DFT results

r²SCAN+rVV10 predicts that 1T-HfSe2 monolayer, free-standing, with adjacent upper-face and lower-face Se vacancies at minimum separation and one Ga atom (saddle-point geometry for through-sheet diffusion) (remark: the spin state depends on the k-mesh) has a Hirshfeld spin population of Ga, N↑ − N↓ of 0.33 μ_B and a total magnetisation of 1 μ_B.